DFT results

* Ga3AlP4 (P-43m), Ir on Al's site, an ordered alloy: r²SCAN with HSE06 band edges (remark: a lower state may be missing; such peaks were too low in GaN) emission peak if radiative (electron capture at charge +1) 0.93 eV
* MgZn3Se4 (P-43m), Fe on Mg's site, an ordered alloy: r²SCAN with HSE06 band edges (remark: such peaks were too low in GaN; this method missed its lab check on levels) emission peak if radiative (electron capture at charge +1) 1.42 eV
* Al2SbAs (P-4m2), I on Sb's site, an ordered alloy: r²SCAN+rVV10 with HSE06 band edges (remark: a charge may not be stable; such peaks were too low in GaN) emission peak if radiative (hole capture at charge +1) 0.66 eV
* cubic CdS (F-43m), K_{Cd} center: r²SCAN with HSE06 band edges + a polaron self-interaction correction (remark: a charge may not be stable; such peaks were too low in GaN; this method missed its lab check on levels) emission peak if radiative (electron capture at charge 0) 0.89 eV
* 2H-MoTe2 (P63/mmc), Mg on Mo's site: r²SCAN+rVV10 with HSE06 band edges (remark: such peaks were too low in GaN) emission peak if radiative (electron capture at charge 0) 0.73 eV
* InAl3P4 (P-43m), B on P's site, an ordered alloy: r²SCAN with HSE06 band edges (remark: such peaks were too low in GaN) emission peak if radiative (hole capture at charge -2) 0.99 eV
* zinc-blende ZnS, Ge_{Zn} center: r²SCAN with HSE06 band edges (remark: a charge may not be stable; such peaks were too low in GaN) emission peak if radiative (electron capture at charge +1) 1.16 eV
* YAl3N4 (Cm), Bi on Al's site, an ordered alloy, on the 2a site with 4 N neighbours at a mean 1.96 Å: r²SCAN with HSE06 band edges (remark: such peaks were too low in GaN) emission peak if radiative (electron capture at charge +1) 1.59 eV
* Si₂CN₄ (Aea2), Re_{Si} center: r²SCAN with HSE06 band edges (remark: such peaks were too low in GaN) emission peak if radiative (electron capture at charge +1) 2.74 eV
* zinc-blende AlP, Mnᵢ center: r²SCAN with HSE06 band edges (remark: a lower state may be missing; such peaks were too low in GaN) emission peak if radiative (hole capture at charge +1) 1.18 eV
* ordered Mg₀.₁₂₅Zn₀.₈₇₅Se (F-43m), Fe_{Zn} center, ordered alloy, 24g site, 4 Se neighbours at a mean 2.46 Å: r²SCAN with HSE06 band edges (remark: such peaks were too low in GaN; this method missed its lab check on levels) emission peak if radiative (electron capture at charge +1) 1.45 eV
* ordered Sc₀.₁₂₅Al₀.₈₇₅N (Cm), Nb_{Sc} center, alloy with an ordered atomic arrangement: r²SCAN with HSE06 band edges (remark: such peaks were too low in GaN) emission peak if radiative (hole capture at charge +1) 2.43 eV